Simulation summary

| Compound | Symmetry | Theory | Magnetisation [T] | Spin polarisation at Fermi level [%] |
|---|---|---|---|---|
| RhNi2Sr | R-3m | r²SCAN | 0.11 | -74 |
| Fr2AuO2 | I4/mmm | r²SCAN+rVV10 | 0.083 | -100 |
| PtPd5 | Cmmm | r²SCAN | 0.28 | -46 |
| Mo3Fe8Ru | P3m1 | r²SCAN | 1.63 | -40 |